Within DFT-HSE06, Al3In3P5Sb in #156 is found to have a calculated bandgap of 0.24 eV.

Ga3Ru in #136 was studied in HISS, where its calculated bandgap equals 0.93 eV.